DFT results

Crystal, Functional, Remark, Static relative permittivity
amorphous Hf₀.₅₄Si₀.₃₇Al₀.₀₉O₁.₉₅₅, DFT (r2SCAN), a learned potential made the glass, 10.9
amorphous Ti37Al36Hf27 oxide, DFT (r2SCAN), a learned potential made the glass, 18.3
amorphous Al51Hf49 oxide, DFT (r2SCAN), a learned potential made the glass, 13.8
amorphous Nb₀.₆₉Hf₀.₂₃Ta₀.₀₈O₂.₃₈₅, DFT (r2SCAN), a learned potential made the glass, 21.6
amorphous Ge41Se32Te27, DFT (r2SCAN), a learned potential made the glass, 22.2
amorphous Ge₄₄Sb₆Se₂₁Te₂₉, DFT (r2SCAN), a learned potential made the glass, 29.2
amorphous Ge₃₈Se₃₀Te₃₂, DFT (r2SCAN), a learned potential made the glass, 18.0
amorphous As₇S₂₉Sb₂₃Te₄₁, DFT (r2SCAN), a learned potential made the glass, 30.1
amorphous Ge19S81, DFT (r2SCAN), a learned potential made the glass, 5.23
amorphous Zr₀.₈₉Al₀.₁₁O₁.₉₄₅, DFT (r2SCAN), a learned potential made the glass, 21.4
amorphous Zr₀.₄Y₀.₂₅Sr₀.₂₃Hf₀.₁₂O₁.₆₄₅, DFT (r2SCAN), a learned potential made the glass, 19.6
amorphous Sn₀.₈Si₀.₁₅In₀.₀₅O₁.₉₇₅, DFT (r2SCAN), a learned potential made the glass, 12.5
amorphous Ti₀.₅Si₀.₃₄Ta₀.₁₆O₂.₀₈, DFT (r2SCAN), a learned potential made the glass, 13.8
amorphous Nb32Pb7Te61 oxide, DFT (r2SCAN), a learned potential made the glass, 25.1
amorphous Al₀.₇₈Hf₀.₁₄Y₀.₀₈O₁.₅₇, DFT (r2SCAN), a learned potential made the glass, 11.3
amorphous Si₀.₅₃C₀.₄₇ (2.670 g/cc), DFT (r2SCAN), a learned potential made the glass, 13.7
amorphous Mg₀.₅Hf₀.₃₅Al₀.₁₅O₁.₄₂₅, DFT (r2SCAN), a learned potential made the glass, 14.8
amorphous Ti₀.₅₈Hf₀.₃₁Nb₀.₁₁O₂.₀₅₅, DFT (r2SCAN), a learned potential made the glass, 25.8
amorphous Ti49La25Zr14Nb12 oxide, DFT (r2SCAN), a learned potential made the glass, 25.3
amorphous Ge₇Se₉₃, DFT (r2SCAN), a learned potential made the glass, 7.91
amorphous Si₀.₇Ca₀.₃OxNy (N/(N+O) = 0.19), DFT (r2SCAN), a learned potential made the glass, 7.82
amorphous Hf₀.₃₆Al₀.₂₈Zr₀.₂₃Sc₀.₁₃O₁.₇₉₅, DFT (r2SCAN), a learned potential made the glass, 19.7
amorphous Ta40Al31Hf29 oxide, DFT (r2SCAN), a learned potential made the glass, 15.2
amorphous Al₀.₅₂Ca₀.₂₅P₀.₂₃O₁.₆₀₅, DFT (r2SCAN), a learned potential made the glass, 7.44